Simulation summary

KPt3Ga2(10-11) slab in P6/mmm, #191 by DFT-r2SCAN => surface energy σ 1.16 J m⁻²
RbScO2(0001) slab in P63/mmc, #194 by DFT-r2SCAN (remark: may be polar) => surface energy σ 2.40 J m⁻²
HfZr15O32 in I-42m, (100) surface by DFT-r2SCAN (remark: perhaps lowered by a distortion) => surface energy σ 2.41 J m⁻²
Mn4Co3 in R-3, (40-41) surface by DFT-r2SCAN => surface energy σ 2.38 J m⁻²
ScMnGe(11-20) slab in P-62m, #189 by DFT-r2SCAN => surface energy σ 1.54 J m⁻²
spinel ZnFe2O4(311) slab in Fd-3m, #227 by DFT-r2SCAN (remark: may be polar) => surface energy σ 1.28 J m⁻²
Na4OBr2(001) slab in I4/mmm, #139 by r2SCAN+rVV10 => surface energy σ 0.25 J m⁻²
Ca2Pd2Sb(111) slab in Fdd2, #43 by DFT-r2SCAN => surface energy σ 0.83 J m⁻²
K2TeBr2Cl4(10-1) slab in P21/c, #14 by r2SCAN+rVV10 => surface energy σ 0.17 J m⁻²
NbIrMoS7(201) slab in C2/m, #12 by r2SCAN+D4 => surface energy σ 0.27 J m⁻²
BaNb4O11(21-30) slab in P6322, #182 by DFT-r2SCAN => surface energy σ 0.87 J m⁻²
HfP(11-22) slab in P-6m2, #187 by r2SCAN+rVV10 => surface energy σ 1.88 J m⁻²
Hg8Cd3TiTe12 in P1, (010) surface by r2SCAN+rVV10 => surface energy σ 0.29 J m⁻²
AgMg2InTe4(110) slab in I-42m, #121 by r2SCAN+rVV10 => surface energy σ 0.43 J m⁻²
Li7TaO6(111) slab in P1, #1 by DFT-r2SCAN (remark: may be polar) => surface energy σ 0.81 J m⁻²
ordered AuGaTe1.5Se0.5(20-1) slab in C2, #5 by r2SCAN+rVV10 => surface energy σ 0.36 J m⁻²
LiSb3O4I2(001) slab in Amm2, #38 by r2SCAN+rVV10 => surface energy σ 0.36 J m⁻²
SnTe5(10-10) slab in P-3m1, #164 by r2SCAN+rVV10 => surface energy σ 0.34 J m⁻²
La16NiSi11(112) slab in P-4, #81, ISPIN = 1 by DFT-r2SCAN => surface energy σ 0.95 J m⁻²
Sc6Co16Si7 in Fm-3m, (111) surface by DFT-r2SCAN => surface energy σ 2.01 J m⁻²
Fe6Ga2B in Fm-3m, (211) surface by DFT-r2SCAN => surface energy σ 1.88 J m⁻²
Zr4GaC2(023) slab in Cmcm, #63 by DFT-r2SCAN => surface energy σ 1.96 J m⁻²
Zr3GaC in Cmcm, (150) surface by DFT-r2SCAN => surface energy σ 1.98 J m⁻²
CdSnBi2(211) slab in I-42d, #122 by DFT-r2SCAN => surface energy σ 0.34 J m⁻²